* FePd6Bi in P4/mmm: r²SCAN formation energy from the elements -0.19 eV atom⁻¹
* PbTh(AsO4)2 in C2/m: r²SCAN shifted to the HSE06 gap + spin-orbit coupling RI at 589 nm (along b) 1.85, refractive index at 589 nm in a direction 14° from the a axis 1.87, refractive index (589 nm, 13° from c) 1.94
* FrNiCoF₆ in Imma: r²SCAN+U zz component of the Co electric-field-gradient tensor in its principal axis system 21.5 ×10²¹ V/m², Co-site field-gradient asymmetry parameter 0.37, abs(C_Q) for Co 218 MHz, Co NQR frequency ν_NQR (highest line) 46.1 MHz
* LaGdO₃ (lanthanum gadolinium oxide) in Pnma: r²SCAN shifted to the HSE06 gap refractive index n (λ → ∞) 2.00, electronic part of the relative permittivity (ε_el) 4.00, n(589 nm) 2.04, double refraction at long wavelengths 0.054, Δn(589 nm) 0.057, Abbe number 42